Computed values

splitting of chemisorbed Rh(CH₂CHCCH₂) into a rhodium adatom and adsorbed CH₂CHCCH₂ on Rh(111) by harmonic transition-state theory on rev-vdW-DF2 (remark: this method missed its lab check on barriers; the saddle has no imaginary mode on a rigid slab) -> log10 of the forward rate constant in s⁻¹ (200 °C) 9.1, log10 of the forward rate constant in s⁻¹ (300 °C) 9.7, log10 of the forward rate constant in s⁻¹ (400 °C) 10.2, log10 of the backward rate constant in s⁻¹ (300 °C, per site at unit coverages) 11.7